DFT results

We ran PET-OMat-S (machine-learned potential) on neutral antisite selenium on the molybdenum sublattice (SeMo) (next to 6 Se) in Mo1 Se1 Te1 in P-6m2 (pure-element reservoirs, 24-atom supercell) (remark: doubtful: it includes the strain energy of another functional's geometry) and found that its defect formation enthalpy ΔHf is 4.15 eV.
We ran LDA on ZnCd3Te4 in P-43m and found that its Hill shear modulus is 17.35 GPa, its Hill-averaged Young's modulus is 46.48 GPa, its E_mix (ref. CdTe and ZnTe, both F-43m) is 6.687 meV atom⁻¹, its Poisson's ratio (Voigt–Reuss–Hill average) is 0.340, its longitudinal wave speed cL in a polycrystal is 3.435 km/s and its S-wave velocity of the polycrystalline material is 1.693 km/s.
When a sheet of HfTaTe4 in P2/m (2 layers) is calculated with LDA, the density of states N(E) averaged over approximately EF ± 0.2 eV is 0.527 states/eV per atom.
We ran PET-MAD-S 1.6 (machine-learned potential) on tantalum at the vanadium position (Ta_V) in C4 V1 Zr3 in Pm-3m (site fraction 1/4) and found that its substitution energy is -1.45 eV.